When an O vacancy with added NH near the interface of amorphous La<sub>2</sub>O<sub>3</sub> on amorphous SiO<sub>2</sub> (0.5 Å into the a-La<sub>2</sub>O<sub>3</sub> from interface 1) is calculated with TASK (remark: one site in one model; one charge is only metastable; the glass itself may hold the carrier; the passivant doesn't stay bonded at the defect; includes a wider rearrangement of the stack; involves a charge at which the stack's own anions bond to each other; an unsure charge correction; its depth differs with its charge; the same calculation in HSE06 missed its lab check), the (+6/+5) charge transition level above the VBM of amorphous La<sub>2</sub>O<sub>3</sub> is -0.04 eV.